Computed values

* α-cristobalite SiO2(101) with 4.9 single silanols per nm², band of the Si-O stretch of OH bonded to Si (mixed with the motion of the slab's own bonds; 3 modes per cell) at the reacting site after the step Mo(CO)6 → Mo(CO)5* + CO, 1.6 nm² cell: GGA-PBEsol (remark: not checked against measurements; the product may have lower forms) IR intensity per cell from the dynamic dipole normal to the surface 150 km/mol